| Crystal | Symmetry | Functional | E_form [eV per atom] |
|---|---|---|---|
| Hf3Rh6ZnGa2 intermetallic | Immm, No. 71 | PET-MAD-S 1.6 (machine-learned potential) | -0.92 |